First-principles data

- NbOSe (Cmmm): SevenNet-0 (machine-learned potential) bulk modulus 128 GPa
- NbVO4 (I-4m2): PBE volume 12 Å^3/atom
- fluorite-type CrO2 (Fm-3m): WC magnetization M 0.7 μ_B/atom [measured: CrO2 (P42/mnm): saturation moment per atom 0.667 μB (0 K)]
- YBaCuFeO5 (P4mm): PBEsol magnetization M 0.5 μ_B/atom
- BiSbSe3, nanosheet, biaxially strained in plane by +1%: PBEsol strain-induced change in total energy 1.361 meV per atom, mean in-plane stress (σxx + σyy)/2 (negative in compression) 0.865 N/m
- MoReTe4 (C2/m), uniaxial [010] strain of -1.2%: rev-vdW-DF2 lattice constant a 29.39 Å, b-axis lattice constant 3.376 Å, c 6.254 Å, crystal density 8.634 g cm⁻³, mean nearest-neighbor separation 2.702 Å, shortest Re–X distance (X in the first shell) 2.660 Å
- Ti7NiSi8 (Cm), at 16 GPa: PET-OMat-S (machine-learned potential) volume 13 Å^3/atom
- C49 ZrSi2, (001) plane strained biaxially by -0.5%: revPBE density of states N(E) averaged over approximately EF ± 0.2 eV 0.212 states/eV per atom
- Ti3Co3Ge2Si (P-62m): MS2 N(EF) 0.567 states/eV per atom, near-EF spin polarization 20.32 %, largest on-site spin moment 0.336 μ_B
- MoRu2Al (Fm-3m), in the NbRu2Al lattice: PBE density of states N(E) averaged over approximately EF ± 0.2 eV 1.038 states/eV per atom, average electron speed at the Fermi level 2.255 10⁵ m/s, Hill-averaged shear modulus GH 70.76 GPa, Hill-averaged Young's modulus 190.8 GPa, elastic stiffness coefficient c11 270.7 GPa, elastic stiffness coefficient c12 179.5 GPa
- Ge2SSe (R-3m): SevenNet-0 (machine-learned potential) volume 22 Å^3/atom
- In4Ga2P5As (Pm): PBE reciprocal of the direction-averaged inverse hole effective mass 0.094 m₀
- layered LiTiS2 (P-3m1): LDA crystal density 3.329 g cm⁻³, mean nearest-neighbor separation 2.444 Å, lattice constant a 3.354 Å, c 6.091 Å, mean distance d_avg of the 6 nearest atoms from the Ti site 2.425 Å [measured: a = 3.455, c = 6.195 Å]
- PdTe2 (Pa-3): PBE lowest optical-branch frequency at the BZ center (negative for an imaginary mode) 47.01 cm⁻¹
- L12 Pt3Al, (001) plane strained biaxially by +0.8%: r2SCAN volume 15 Å^3/atom
- Hg2SeTe (P3m1): MACE-MPA-0 (machine-learned potential) lowest optical-branch frequency at the BZ center (negative for an imaginary mode) 25.04 cm⁻¹
- Ba2Hf2Se3Te3 (P-6m2), 4 GPa: SevenNet-l3i5 (machine-learned potential) volume 29 Å^3/atom
- Li4PbSe2I2 (P4/mmm): PBEsol (remark: without LO-TO splitting) highest phonon wavenumber at q = 0 (without LO–TO splitting) 434 cm⁻¹
- Cd3ZnSSe3 (Cm), +3% biaxial strain in the (001) plane, other dimensions held: PBEsol effective mass of electrons 0.06 m₀
- ZrWN2 (R-3m): PBEsol density of states N(E) averaged over approximately EF ± 0.2 eV 0.454 states/eV per atom, average electron speed at the Fermi level 6.336 10⁵ m/s
- YScTa2O8 (P2): SevenNet-l3i5 (machine-learned potential) lowest optical-branch frequency at the BZ center (negative for an imaginary mode) 99.55 cm⁻¹
- Ba3TaTi2O9 (P4/mmm), (001) plane strained biaxially by -2%: r2SCAN out-of-plane strain ε⊥ for the (001) orientation 1.604 %
- Cr2WMoN4 (P3m1), (0001) plane strained biaxially by -2%: PBE theoretical VBM–CBM gap 0.0 eV
- LaTaP2Cl2 (R-3m): rev-vdW-DF2 volume 23 Å^3/atom
- KCrSe2 (R3m), in the KTiSe2 lattice: PBEsol mean nearest-neighbor separation 2.723 Å, mean distance d_avg of the 6 nearest atoms from the Cr site 2.543 Å
- ZrTiSi2 (Pmn21), (001) plane strained biaxially by +1%: PBEsol volume 16 Å^3/atom
- VMoC (P3m1), (11-20) plane strained biaxially by -0.5%: SevenNet-l3i5 (machine-learned potential) volume 12 Å^3/atom
- MgZn3HfO6 (R3m): PBE reciprocal of the direction-averaged inverse hole effective mass 2.415 m₀
- Ba2NdFe3O7 (Fmmm): PBE+U volume 15 Å^3/atom
- GeSi3C3Sn (Pmm2), uniaxial [100] strain of +1.5%: TPSS density of states N(E) averaged over approximately EF ± 0.2 eV 0.147 states/eV per atom
- CsKSnCl6 (F-43m), -2.4% [001] uniaxial strain, lateral dimensions fixed: MACE-MPA-0 (machine-learned potential) strain-induced change in total energy 0.762 meV per atom, uniaxial stress (tension positive) -0.318 GPa
- Mg3ZnO4 (Pm-3m): WC (remark: doubtful: it includes the strain energy of another functional's geometry) energy per atom referenced to the P4/mmm structure -2.71 meV per atom